Calculated properties

r2SCANh predicts that pyrite-type manganese disulfide has a formation enthalpy of -0.81 eV/atom. In the lab, MnS2 (Pa-3) shows a formation enthalpy of -223.8 kJ/mol (hauserite, 298.15 K).